Calculated properties

transition-state theory on optB88-vdW//r2SCAN+rVV10 gives the reaction [C6H6N]* + MoO2Cl2 → Cl* + [C6H6N]MoO2Cl at a full inhibitor layer of aniline (bound by aniline → C6H6N* + ½ H2; 3.5 per nm²) on W(110), with half a layer of O in threefold hollows (2×1) (1.70 nm² cell, gas at 10 Pa) (remark: not checked against measurements; an unconfirmed saddle; with estimated vibrations) an Arrhenius activation energy referenced to the adsorbed state at 400 °C of 1.70 eV, a log10[k(400 °C)/s⁻¹] for the adsorbed precursor state reacting of -0.9, a log10(k_−1/s⁻¹) for the reverse step at 400 °C of 4.3 and a log10 of the reactive uptake coefficient at 400 °C of -15.0.
r2SCAN+rVV10 predicts that MoCl5 adsorbed on a full inhibitor layer of butanethiol (bound by BuSH + F* → C4H9S* + HF; 4.2 per nm²), less one molecule per cell, on amorphous HfO2 with 6.7 F per nm² (1.19 nm² cell) (remark: not checked against measurements; one patch of a glass that a learned potential made; the slab has a lower form) has a molecular adsorption energy, E(surface + molecule) − E(surface) − E(molecule) of -1.09 eV.
optB88-vdW//r2SCAN+rVV10 gives the reaction Hf(NMe2)4 → C8H23HfN4* + H* (by C-H scission; Hf(NMe2)4 = tetrakis(dimethylamido)hafnium) at a full inhibitor layer of phenol (bound by phenol → C6H5O* + ½ H2; 2.5 per nm²), less one molecule per cell, on clean Ru(0001) surface (1.57 nm² supercell) (remark: not checked against measurements; an unconfirmed saddle) a TS energy relative to separated reactants of -0.47 eV, a reaction barrier from the adsorbed state of 0.73 eV and a transition-state energy difference between the inhibited and uninhibited surfaces (inhibited − uninhibited, each at its best site) of 2.25 eV.
rev-vdW-DF2//r2SCAN+rVV10 predicts that the reaction MoO2Cl2 → MoO2Cl2* (between the inhibitors) at a full inhibitor layer of isopropanol (bound by iPrOH → C3H7O* + ½ H2; 5.0 per nm²), less one molecule per cell, on bare TiN(100) (1.78 nm² cell) (remark: not checked against measurements; a lower path may exist; the top may be a constrained point on the way into the layer) has a TS energy relative to separated reactants of -0.75 eV and a reaction barrier from the adsorbed state of 0.47 eV.
transition-state theory on HSE06-D3(BJ)//r2SCAN+rVV10 predicts that the reaction HfCl4 → HfCl3* + Cl* on dried amorphous SiO2 surface exposing strained Si sites (free OH density 1.4 nm⁻²) (lateral cell area 1.45 nm², under 10 Pa of gas) (remark: r2SCAN+rVV10 missed its lab check on sticking probabilities; one patch of a glass that a learned potential made; other bonds change too; the slab has a lower form; with estimated vibrations) has a log10 of the site-normalised net rate (s⁻¹) at 150 °C, parallel reactions not considered of -2.9, a log10 of the site-normalised net rate (s⁻¹) at 250 °C, parallel reactions not considered of 0.1, a log10 of the site-normalised net rate (s⁻¹) at 350 °C, parallel reactions not considered of 1.4 and a log10 of the site-normalised net rate (s⁻¹) at 450 °C, parallel reactions not considered of 1.3.
transition-state theory on optB88-vdW//r2SCAN+rVV10 gives the reaction C5H9O2* → C5H9O* + O* at a full inhibitor layer of pivalic acid (bound by tBuCOOH → C5H9O2* + ½ H2; 3.4 per nm²) on clean Cu(111) surface (1.48 nm² supercell) (remark: r2SCAN+rVV10 missed its lab check on layers' densities and losses; other bonds change too; the products may lie far above their lowest places; with estimated vibrations) a log10(k_−1/s⁻¹) for the reverse step at 250 °C of 11.2.